We ran transition-state theory on HSE06-D3(BJ)//r2SCAN+rVV10 on the reaction O-H* + HfCp(NMe2)3 → O-Hf(C5H5)(NMe2)2* + HNMe2 (HfCp(NMe2)3 = (cyclopentadienyl)tris(dimethylamido)hafnium) at a full inhibitor layer of 1-octanethiol (bound by OctSH + OH* → C8H17S* + H2O; 4.2 per nm²), less one molecule per cell, on amorphous HfO2 with 6.7 OH per nm² (1.19 nm² cell, gas at 10 Pa) (remark: not checked against measurements; a spectator ligand has slipped on or left its metal; a surface atom is drawn up, over an unknown barrier; from a constrained structure, not a true saddle; one patch of a glass that a learned potential made; the separated products may be too high; the top may be a constrained point on the way into the layer; with estimated vibrations) and found that its log10 of the net rate per site in s⁻¹ at 150 °C, ignoring competing reactions is -24.6, its log10 of the net rate per site in s⁻¹ at 250 °C, ignoring competing reactions is -21.3 and its log10 of the net rate per site in s⁻¹ at 350 °C, ignoring competing reactions is -19.0.

When the reaction [C4H9S]* + HfCpCl3 → Cl* + [C4H9S]Hf(C5H5)Cl2 (HfCpCl3 = trichloro(cyclopentadienyl)hafnium) at a full inhibitor layer of butanethiol (bound by BuSH → C4H9S* + ½ H2; 6.1 per nm²), less one molecule per cell, on bare tungsten(110) (at a gas pressure of 10 Pa, in a 1.48 nm² simulation cell) is calculated with transition-state theory on r2SCAN+rVV10 (remark: not checked against measurements; from a constrained structure, not a true saddle; the reference layer relaxed to a lower form; the separated products may be too high; with estimated vibrations), the log10 of the net rate per site in s⁻¹ at 150 °C, ignoring competing reactions is -16.1, the log10 of the net rate per site in s⁻¹ at 250 °C, ignoring competing reactions is -13.4 and the log10 of the net rate per site in s⁻¹ at 350 °C, ignoring competing reactions is -11.5.

We ran transition-state theory on r2SCAN+rVV10 on the reaction HfCp(NMe2)3 → Hf(C5H5)(NMe2)2* + NMe2* (HfCp(NMe2)3 = (cyclopentadienyl)tris(dimethylamido)hafnium) at a full inhibitor layer of butyltrihydroxysilane (bound by Si(nBu)(OH)3 → SiC4H11O3* + ½ H2; 5.4 per nm²), less one molecule per cell, on bare copper(111) (at a gas pressure of 10 Pa, in a 1.48 nm² simulation cell) (remark: not checked against measurements; a surface atom is drawn up, over an unknown barrier; from a constrained structure, not a true saddle; the final products' energy is unknown; the inhibitors move aside, over an unknown barrier; the reference layer relaxed to a lower form; with estimated vibrations) and found that its log10 of the net rate per site in s⁻¹ at 150 °C, ignoring competing reactions is -51.9, its log10 of the net rate per site in s⁻¹ at 250 °C, ignoring competing reactions is -43.0 and its log10 of the net rate per site in s⁻¹ at 350 °C, ignoring competing reactions is -37.0.